Relaxed structures from a DFT study of these cases:
- interstitial O in PdSi (Pnma)
- off-center O on Si's site in PdSi (Pnma)
- off-center O on Pd's site in PdSi (Pnma)

They can include metastable forms and reference structures, such as a clean host or a free molecule. Learned potentials proposed many of the starting structures, and made any amorphous part.

A periodic cell (OPd96Si96), relaxed in r2SCAN:
193
Lattice="-11.1662 10.3421 0 11.1662 10.3421 0 0 10.3421 -12.2719" pbc="T T T"
Si -3.794 19.772 -11.864
Si 1.805 12.928 -11.833
Si -3.791 16.383 -11.794
Si 1.833 16.371 -11.824
Si -9.369 19.818 -11.83
Si 1.838 19.816 -11.834
Si 7.398 19.815 -11.821
Si -3.769 23.244 -11.833
Si 1.822 23.269 -11.834
Si 7.397 23.272 -11.829
Si -3.77 26.715 -11.818
Si 1.807 26.719 -11.831
Pd 0.007 11.211 -11.102
Pd 5.604 14.642 -11.094
Pd -5.568 14.651 -11.095
Pd 0.014 14.652 -11.102
Pd -5.58 18.094 -11.105
Pd 0.047 18.096 -11.093
Pd 5.61 18.096 -11.09
Pd -5.586 21.539 -11.132
Pd 0.043 21.531 -11.118
Pd 5.608 21.548 -11.095
Pd 0.021 25.006 -11.101
Pd 0.014 28.439 -11.094
Pd -2.775 21.438 -10.474
Pd -2.779 14.648 -10.371
Pd 2.81 14.645 -10.377
Pd -8.366 18.095 -10.373
Pd -2.776 18.095 -10.362
Pd 2.828 18.094 -10.374
Pd 8.393 18.092 -10.354
Pd -8.371 21.539 -10.381
Pd 2.828 21.543 -10.379
Pd 8.392 21.545 -10.376
Pd -2.774 24.984 -10.397
Pd 2.813 24.995 -10.379
Si 4.584 12.915 -9.674
Si -0.984 16.374 -9.652
Si -6.583 19.818 -9.658
Si -0.963 19.811 -9.653
Si -0.924 23.249 -9.701
Si -0.985 9.485 -9.644
Si -0.988 12.932 -9.648
Si -6.568 16.371 -9.643
Si 4.618 16.365 -9.638
Si 4.612 19.821 -9.642
Si 4.602 23.269 -9.643
Si -0.996 26.718 -9.638
Si 0.974 11.206 -8.766
Si -4.603 14.644 -8.76
Si 0.982 14.646 -8.768
Si 6.584 14.629 -8.758
Si -10.191 18.11 -8.762
Si -4.621 18.093 -8.765
Si 0.993 18.09 -8.763
Si -4.621 21.5 -8.839
Si 1.003 21.527 -8.783
Si 6.566 21.546 -8.761
Si 0.994 25.011 -8.765
Si 6.572 18.09 -8.742
Pd -2.8 23.109 -8.275
Pd -2.806 9.482 -8.025
Pd 2.771 9.473 -8.03
Pd -2.812 12.923 -8.028
Pd 2.765 12.923 -8.039
Pd 8.371 16.33 -7.974
Pd -8.391 16.376 -8.03
Pd -2.808 16.376 -8.027
Pd 2.773 16.373 -8.04
Pd -2.808 19.764 -8.05
Pd 2.778 19.819 -8.029
Pd 2.771 23.271 -8.03
Pd 5.533 12.9 -7.355
Pd -0.016 9.494 -7.306
Pd -5.599 12.923 -7.305
Pd -0.023 12.929 -7.31
Pd -5.597 16.365 -7.31
Pd -0.019 16.366 -7.315
Pd 5.577 16.367 -7.302
Pd -5.606 19.835 -7.311
Pd -0.01 19.818 -7.312
Pd 5.566 19.833 -7.309
Pd -0.008 23.26 -7.328
Pd -0.016 26.758 -7.301
Si 9.47 14.549 -6.754
Si -1.817 7.759 -6.559
Si -1.811 11.203 -6.575
Si 3.752 11.204 -6.572
Si 3.762 14.649 -6.592
Si -7.39 14.653 -6.577
Si -1.814 14.651 -6.579
Si -7.391 18.097 -6.577
Si -1.799 18.083 -6.574
Si 3.765 18.093 -6.584
Si -1.771 21.483 -6.642
Si 3.768 21.549 -6.573
Si 7.425 12.493 -5.984
O 8.283 13.886 -5.767
Si -3.772 9.476 -5.692
Si 1.822 9.495 -5.693
Si -3.774 12.928 -5.692
Si 1.801 12.929 -5.697
Si -9.349 16.392 -5.689
Si -3.773 16.37 -5.691
Si 1.808 16.375 -5.704
Si -3.784 19.76 -5.71
Si 1.803 19.832 -5.688
Si 1.817 23.28 -5.694
Si 7.319 16.442 -5.614
Pd 0.045 4.326 -4.976
Pd 0.036 7.798 -4.965
Pd -5.569 11.204 -4.958
Pd 0.015 11.21 -4.96
Pd 5.606 11.27 -4.953
Pd -5.565 14.651 -4.963
Pd 0.008 14.652 -4.966
Pd -5.564 18.093 -4.967
Pd 0.022 18.092 -4.968
Pd 5.574 18.143 -4.965
Pd 0.005 21.579 -4.962
Pd 5.513 14.724 -4.937
Pd -2.765 7.775 -4.213
Pd 2.826 7.769 -4.239
Pd -2.778 11.205 -4.243
Pd 2.825 11.215 -4.24
Pd -8.356 14.66 -4.239
Pd -2.775 14.651 -4.24
Pd 2.768 14.655 -4.244
Pd -2.772 18.091 -4.232
Pd 2.795 18.104 -4.241
Pd -2.769 21.427 -4.225
Pd 2.792 21.554 -4.235
Pd 8.459 14.994 -3.938
Si -0.906 6.104 -3.462
Si -6.592 9.505 -3.502
Si -0.975 9.497 -3.505
Si 4.623 9.499 -3.515
Si -6.571 12.933 -3.51
Si -0.98 12.929 -3.508
Si 4.615 12.979 -3.507
Si 10.143 12.985 -3.499
Si -6.559 16.373 -3.505
Si -0.985 16.375 -3.506
Si 4.583 16.404 -3.503
Si -0.965 19.822 -3.505
Si 0.982 4.313 -2.628
Si -4.626 7.764 -2.622
Si 1.006 7.765 -2.623
Si -4.602 11.205 -2.622
Si 1.002 11.217 -2.627
Si 6.596 11.216 -2.614
Si -4.599 14.649 -2.624
Si 0.974 14.652 -2.623
Si 6.541 14.664 -2.625
Si -4.607 18.1 -2.623
Si 0.967 18.101 -2.627
Si 0.959 21.563 -2.625
Pd 2.791 6.043 -1.893
Pd 8.363 9.442 -1.87
Pd -8.416 9.483 -1.897
Pd -2.806 9.483 -1.902
Pd 2.795 9.489 -1.897
Pd -8.395 12.941 -1.894
Pd -2.806 12.927 -1.9
Pd 2.786 12.937 -1.897
Pd 8.347 12.948 -1.891
Pd -2.81 16.378 -1.891
Pd 2.763 16.387 -1.893
Pd -2.788 6.191 -1.759
Pd -0.024 2.598 -1.17
Pd 0.011 6.039 -1.158
Pd -5.623 9.482 -1.185
Pd 0.008 9.486 -1.176
Pd 5.576 9.488 -1.169
Pd -5.597 12.929 -1.175
Pd -0.012 12.929 -1.17
Pd 5.565 12.929 -1.158
Pd -5.591 16.371 -1.167
Pd -0.024 16.374 -1.17
Pd 5.558 16.366 -1.17
Pd -0.025 19.829 -1.168
Si -7.416 11.21 -0.454
Si -1.792 11.195 -0.471
Si 9.346 11.209 -0.451
Si -1.815 4.347 -0.449
Si 3.778 4.312 -0.44
Si -7.412 7.763 -0.439
Si -1.78 7.83 -0.387
Si 3.793 7.762 -0.44
Si 3.787 11.212 -0.445
Si -1.808 14.651 -0.449
Si 3.774 14.66 -0.444
Si -1.812 18.084 -0.422
